Simulation summary

F at the Σ7 (321)[-111] symmetric tilt grain boundary in fcc Rh, 1.23 solute atoms per nm² | PBEsol (remark: the same calculation in r2SCAN missed its lab check) | segregation energy at the most favorable segregation site, referenced to the lowest-energy bulk Rh site (negative means segregation is favorable) -1.46 eV